Mo4CoGaSe5S3 (Cm) by GGA-PBEsol => average volume per atom 18.6 Å^3/atom